Computed values

hydroxylated monoclinic ZrO2(-111), with 2.3 terminal OH, 2.3 bridging OH and 2.3 H2O per nm², reaction O-H* + InMe3 → O-InMe2* + CH4 (first ligand exchange), 1.33 nm² cell
functional: r²SCAN+rVV10
ZPE correction to the apparent activation barrier, measured from the separated reactants: -0.06 eV
ZPE correction to the reaction energy, separated reactants → separated products: 0.02 eV

amorphous Na₂Si₂O₅ network, reaction Si-O + HF → Si-F + H-O of one molecule with one Si-O bond, at one 1.67 Å bond picked as typical, with the attacked Si bonded to 4 O, and the leaving O to 2 Si at an angle of 128° to the bond
functional: r²SCAN+rVV10
remark: a learned potential made the glass; other bonds change too; the highest of 2 saddles; rough, as the saddle's unstable mode wasn't resolved
ZPE(TS) − ZPE(free gas) − ZPE(empty glass): 0.08 eV

silicon-rich hydrogenated amorphous silicon nitride (SiN:H) with 13% H (modelled as Si52N56H16), reaction Si-H + NH3 → Si-NH2 + H2 of one molecule with one Si-H bond, at one 1.49 Å bond picked as typical, with the attacked Si bonded to 1 H, 2 N and 1 Si, and the leaving H to 1 Si
functional: r²SCAN+rVV10
remark: the glass is a bond-switching model; a higher saddle may lie on the way
ZPE(TS) − ZPE(free gas) − ZPE(empty glass): 0.04 eV

amorphous HfSiO₄ network, reaction Hf-O + H2S → Hf-SH + H-O of one molecule with one Hf-O bond, at one 2.02 Å bond picked as typical, with the attacked Hf bonded to 6 O, and the leaving O to 3 Hf at angles of 113° and 147° to the bond
functional: r²SCAN+rVV10
remark: a learned potential made the glass; other bonds change too; the attacked bond doesn't fully break; includes a lasting rearrangement of the glass
ZPE(TS) − ZPE(free gas) − ZPE(empty glass): 0.06 eV
ZPE correction to the reaction energy (from the gas-phase molecule and pristine glass): 0.20 eV